Computed values

tetragonal Zr2MoAu (P4/mmm, no. 123) was studied in HISS, where its volume per atom equals 19 A^3/atom. Within HSE12s, tetragonal Mg2YAg3 (P4/mmm, no. 123) is found to have a volume per atom of 21 A^3/atom. Within SevenNet-l3i5 (machine-learned potential), tetragonal TaNb2Rh3 (P4/mmm, no. 123) is found to have a volume per atom of 16 A^3/atom. PtPb3SeTe3 (R3m) was studied in DFT (PBEsol), where its volume per atom equals 28 A^3/atom. Within DFT (r2SCAN), Sr6SnO8 (Fm-3m) is found to have a volume per atom of 17 A^3/atom. LaNiO2 (P4/mmm) was studied in LDA+U (remark: doubtful), where its volume per atom equals 13 A^3/atom. rhombohedral Hf2Mn3Ga (R-3m, no. 166) (under biaxial strain of +0.5% in the (0001) plane) was studied in DFT (PBEsol), where its volume per atom equals 14 A^3/atom. tetragonal V4NbC4 (I4/m, no. 87) was studied in r²SCAN+SOC, where its volume per atom equals 10 A^3/atom. Pt9AlGa2 (P-3m1) was studied in PET-OMat-S (machine-learned potential), where its volume per atom equals 15 A^3/atom. Within DFT (PBEsol), MgMnNi4Au2N2 (I4/mmm) (remark: not the ground state) is found to have a volume per atom of 11 A^3/atom. Y4InGaN6 (P2/m) was studied in DFT (PBEsol), where its volume per atom equals 13 A^3/atom. ZnAlAsS (R3m) (-3.6% biaxial strain in the (0001) plane) was studied in MS-B86bl, where its volume per atom equals 21 A^3/atom.